formula  space group  functional  result
TiCo4Ga  No. 216  DFT-r2SCAN  plasma frequency 3.68 eV; rms Fermi velocity 2.11 ×10⁵ m/s; resistivity times mean free path 8.31 ×10⁻¹⁶ Ω m²; spin polarisation of current -7 %
Sr6Au3P  No. 14  DFT-r2SCAN  plasma frequency 1.12 eV; rms Fermi velocity 1.80 ×10⁵ m/s; resistivity times mean free path 78.1 ×10⁻¹⁶ Ω m²; lowest plasma frequency 1.02 eV; highest plasma frequency 1.19 eV; resistivity times mean free path along best axis 71.6 ×10⁻¹⁶ Ω m²
Zr5Fe3  P4/mmm  DFT-r2SCAN  plasma frequency 3.55 eV; rms Fermi velocity 2.97 ×10⁵ m/s; resistivity times mean free path 13.8 ×10⁻¹⁶ Ω m²; lowest plasma frequency 2.97 eV; highest plasma frequency 3.81 eV; resistivity times mean free path along best axis 11.9 ×10⁻¹⁶ Ω m²
Ca2LaZn4Si4  No. 71  DFT-r2SCAN  plasma frequency 3.22 eV; rms Fermi velocity 4.37 ×10⁵ m/s; resistivity times mean free path 24.2 ×10⁻¹⁶ Ω m²; lowest plasma frequency 2.07 eV; highest plasma frequency 3.87 eV; resistivity times mean free path along best axis 16.8 ×10⁻¹⁶ Ω m²
MnPt7Sb2  I4/mmm  DFT-r2SCAN  plasma frequency 4.17 eV; rms Fermi velocity 5.07 ×10⁵ m/s; resistivity times mean free path 15.9 ×10⁻¹⁶ Ω m²; lowest plasma frequency 3.95 eV; highest plasma frequency 4.28 eV; resistivity times mean free path along best axis 15.4 ×10⁻¹⁶ Ω m²
Ni21Ga2B6  No. 225  DFT-r2SCAN  plasma frequency 2.84 eV; rms Fermi velocity 2.41 ×10⁵ m/s; resistivity times mean free path 17.3 ×10⁻¹⁶ Ω m²; spin polarisation of current 11 %
Co5Ir2  No. 12  DFT-r2SCAN  plasma frequency 5.46 eV; rms Fermi velocity 4.27 ×10⁵ m/s; resistivity times mean free path 8.07 ×10⁻¹⁶ Ω m²; lowest plasma frequency 4.99 eV; highest plasma frequency 5.69 eV; resistivity times mean free path along best axis 7.31 ×10⁻¹⁶ Ω m²
TaNbW2S8  No. 25  r2SCAN+rVV10  plasma frequency 2.11 eV; rms Fermi velocity 3.00 ×10⁵ m/s; resistivity times mean free path 33.8 ×10⁻¹⁶ Ω m²; lowest plasma frequency 0.45 eV; highest plasma frequency 2.92 eV; resistivity times mean free path along best axis 17.5 ×10⁻¹⁶ Ω m²